At the r2SCAN+rVV10 level, CuTeSeI in P21/c (temperature: 300) shows a lattice thermal conductivity along the most conductive direction at 300 K (BTE, r2SCAN) of 1.36 W/(m K), an isotropic average of the lattice thermal conductivity tensor at 300 K without isotopic disorder (phonon Boltzmann equation, r2SCAN meta-GGA) of 0.81 W/(m K), a proportion of heat-carrying phonon scattering due to four-phonon interactions in an r2SCAN BTE calculation at 300 K of 12.8 %, a mean free path above which phonons carry half of the heat at 300 K (Boltzmann transport, r²SCAN) of 17.9 nm, a κ$_L$ along a at 300 K (BTE, r2SCAN) of 1.36 W/(m K) and a b-axis κ$_l$ at T = 300 K obtained by solving the BTE with the r²SCAN functional of 0.77 W/(m K).
At the G0W0 from r2SCAN (with r2SCAN's spin-orbit coupling added) level, trigonal Re$_2$PbO$_8$ in No. 147 shows a smallest direct bandgap in single-shot GW (G₀W₀) with spin–orbit effects of 6.05 eV and a theoretical energy difference between the lowest direct and fundamental quasiparticle gaps (G₀W₀ including spin–orbit coupling) of 0.11 eV.
According to r2SCAN+rVV10, monoclinic In$_4$PH$_4$I$_5$ in No. 3 has a theoretical smallest valence-to-conduction band separation at the same k-point of 2.23 eV.
At the PBEsol level, trigonal Hf$_2$O in No. 164 shows a net magnetization of 0.00 Bohr magnetons per atom.
At the r2SCAN+rVV10 level, triclinic W$_2$VSe$_2$S$_2$ in No. 2 shows a net magnetization of 0.00 Bohr magnetons per atom.
At the r2SCAN+U with independent particles and r2SCAN+U's gap, where absorption reaches 1 per μm level, rhombohedral AlCuLa$_2$O$_6$ in No. 148 (remark: by direct transitions alone, 0.16 eV above the indirect gap) shows an optical absorption edge taken at α = 1 μm⁻¹ of 1.36 eV.
According to r2SCAN+rVV10, monoclinic Zn$_2$Cu in No. 11 has an E$_f$ of -0.09 eV/atom. In the lab, Zn2Cu (phase not stated) shows a formation enthalpy of -10.4 kcal/mol (298 K).
At the r2SCAN+U level, BiCoO(PO4) in P21/c shows an elastic shear modulus of 45 GPa and an elastic modulus of 115 GPa.
At the r2SCAN+rVV10 level, monoclinic LiSbO$_2$ in No. 14 shows an E$_f$ of -1.77 eV/atom.
According to r2SCAN+rVV10, triclinic (PH$_4$)Cl·3HF in No. 1 has a theoretical bandgap of 5.94 eV.
According to r2SCAN, orthorhombic CoMnSi$_3$ in No. 60 has a net magnetization of 0.00 Bohr magnetons per atom.
At the HSE06 level, Li2Be2SiS5 in P1 shows a net magnetization of 0.00 Bohr magnetons per atom.
According to r2SCAN, Ba2Ni2Cu in Cm has an E$_f$ of 0.00 eV/atom.
At the r2SCAN level, tetragonal Ga$_2$ZnGeP$_4$ in No. 121 (temperature: 300, grain: 20) shows a lattice thermal conductivity along the most conductive direction at 300 K (BTE, r2SCAN) of 57.16 W/(m K), an isotropic average of the lattice thermal conductivity tensor at 300 K without isotopic disorder (phonon Boltzmann equation, r2SCAN meta-GGA) of 61.15 W/(m K), a proportion of heat-carrying phonon scattering due to four-phonon interactions in an r2SCAN BTE calculation at 300 K of 9.6 %, a mean free path above which phonons carry half of the heat at 300 K (Boltzmann transport, r²SCAN) of 601.5 nm, a κ$_L$ along a at 300 K (BTE, r2SCAN) of 55.77 W/(m K) and a b-axis κ$_l$ at T = 300 K obtained by solving the BTE with the r²SCAN functional of 55.77 W/(m K).
According to r2SCAN, Y5Bi2O6F9 in Aem2 has a density of 6.26 g/cm^3, a ΔE vs. competing phases of 19 meV/atom and a cohesive energy of the solid of 5.89 eV/atom.
At the G0W0 from r2SCAN level, BiMgCdAlTe2 in P3m1 (start: r²SCAN, carriers: holes) shows a G0W0 hole effective mass along the lightest direction of 0.09 m_e, a one-shot GW effective mass of holes in the heaviest direction of 11.55 m_e, an assured G0W0 hole DOS effective mass of 0.32 m_e, a G₀W₀ valence-band complexity factor of 3.5 and an assured Fermi surface complexity factor for holes from G0W0 of 3.5.
At the r2SCAN+rVV10 level, monoclinic PbSrO$_2$ in No. 11 shows a volume of 19.2 A^3/atom.
At the r2SCANh level, cubic TiGaLaBaO$_6$ in No. 216 shows a net magnetization of 0.00 Bohr magnetons per atom.
According to r2SCAN+U, triclinic Ti$_5$Mn$_6$Ge$_7$O$_{30}$ in No. 2 has an E$_f$ of -2.38 eV/atom.
According to r2SCAN, tetragonal LaSrSe$_2$ in No. 123 (spin-orbit: if heavy) has a phonon contribution to the resistivity at T = 300 K along the best-conducting axis of 20.06 μΩ·cm, a maximum-to-minimum directional resistivity ratio of 1.02, an electrical resistivity due to phonon scattering at 77 K in the Ziman approximation, using r2SCAN with any correction for spin-orbit interaction of 3.79 μΩ·cm, a relative increase in electron-phonon resistivity with temperature at 300 K in r²SCAN (spin-orbit correction included, if any) of 0.350 % per K, a Drude relaxation time at 300 K (r2SCAN, with any spin-orbit correction) of 14.9 fs and a ħω_p (r2SCAN, incl. any SOC correction) of 4.02 eV.
At the r2SCAN level, the (0 0 1) surface plane of orthorhombic Fe$_{12}$Y$_{11}$C$_{18}$ in No. 25 shows a surface energy of 1.10 J m⁻².
At the vdW-DF-cx level, orthorhombic GaSe in No. 58 shows a density of 5.51 g/cm^3 and a ΔE vs. competing phases of 80 meV/atom. In experiments on GaSe (hexagonal (lamellar)), the density is 5.01 g/cm³.
At the the bands' velocities (r2SCAN, with PBEsol's spin-orbit correction) level, orthorhombic MoTa in No. 65 shows a ħω_p (r2SCAN, incl. any SOC correction) of 6.33 eV.
At the HSE06, on the structure from r2SCAN+U+rVV10 level, Cu(BF4)F in P21/c shows a high-frequency dielectric constant of 2.00.